Computed values

With DFT-PBEsol, we obtain for the (110) surface of TiNb2V [F-43m] (9.0 Å film) a calculated band gap of 0.00 eV.
With hybrid DFT (HSE06), we obtain for Zr2Ti2CrN5 [I4mm, tetragonal] (remark: not the ground state) a calculated band gap of 0.00 eV.